Computed values

At the HISS + one-dimensional multiphonon theory with HSE06 coupling level, the H–Nb complex (H_i–Nb_Hf) in monoclinic HfO2 (total magnetization (μB): 1 for q = -1, 2 for q = -2, metastable minimum for q = -1) (remark: the pair isn't bound at some charges; such values missed their lab check badly, and real capture can be far faster) shows an electron capture cross section by direct multiphonon emission at 300 K for the defect in charge state -1 of 3.2e-17 cm².